First-principles data

crystal  space group  system  functional  computed smallest direct gap [eV]
monoclinic CdK2Br2Cl2  C2/m  -2.25% (001) biaxial strain  DFT (LDA)  3.206